DFT (PBEsol) run on Ga₂NiRhSr (100) surface in I4̄m2, no. 119, 4.1 Å film finished: near-Fermi-level density of states (DOS, window half-width ≈ 0.2 eV) = 0.700 states/eV per atom